Within r²SCAN, AuSiP (R3m) is found to have an electronic permittivity of 12.1, an ionic permittivity of 0.45, a refractive index of 3.48, a birefringence of 0.166, a reflectance below the gap of 0.307 and an electronic polarisability of 11.5 Å³ per formula unit.